DFT results

zinc-blende InP (F-43m), Ba on In's site
functional: DFT-HSE06
d_min(Ba–P), q = +1: 2.96 Å
magnitude of the Ba displacement from its lattice site for defect charge +1: 1.19 Å
d_min(Ba–P), q = 0: 2.88 Å
magnitude of the Ba displacement from its lattice site for defect charge 0: 1.02 Å
d_min(Ba–P), q = -1: 2.90 Å
magnitude of the Ba displacement from its lattice site for defect charge -1: 0.84 Å